DFT results

[r2SCAN] interstitial H at the metastable form of the coincidence interface of NiAl(110) with N-terminated wurtzite AlN(000-1), most stable interstitial site, one solute atom per 0.93 nm², matched at 8:11 surface cells, rotated by 12.4°, AlN strained by 3.7% and -2.7% (remark: not checked against measurements; an idealized interface, with no sites tried inside the AlN; the clean interface may be only metastable): E_segr vs interstitial solute in bulk NiAl (<0 = bound) = -0.79 eV
[r2SCAN] interstitial N at the coincidence interface of NiAl(110) with bcc Ta(110), most stable interstitial site, one solute atom per 0.70 nm², matched at 2:3 surface cells, rotated by 0°, Ta strained by 0.1% and 0.1% (remark: not checked against measurements; an idealized interface, with no sites tried inside the Ta): E_segr vs interstitial solute in bulk NiAl (<0 = bound) = -4.07 eV
[PBEsol] interstitial O at the Σ7 (321)[-111] symmetric tilt grain boundary in CsCl-type NiAl, one solute atom per 0.92 nm² (remark: not checked against measurements): segregation energy of the most favorable segregation site, with respect to an interstitial site in bulk NiAl (negative for binding) = -1.33 eV
[RPBE] NiAl(110) / cubic 3C-SiC(111) (Si-terminated) coincidence interface containing interstitial H, one solute atom per 1.16 nm², matched at 10:14 surface cells, rotated by 10.9°, SiC strained by 1.4% and -0.6% (remark: not checked against measurements; an idealized interface, with no sites tried inside the SiC): segregation energy of the most favorable segregation site, with respect to an interstitial site in bulk NiAl (negative for binding) = -0.57 eV
[r2SCAN] NiAl(110) / TaN(0001) (WC type, Ta-terminated) coincidence interface containing interstitial F, one solute atom per 1.51 nm², matched at 13:20 surface cells, rotated by 16.1°, TaN strained by 1.5% and -0.6% (remark: not checked against measurements; an idealized interface, with no sites tried inside the TaN): segregation energy of the most favorable segregation site, with respect to an interstitial site in bulk NiAl (negative for binding) = -1.49 eV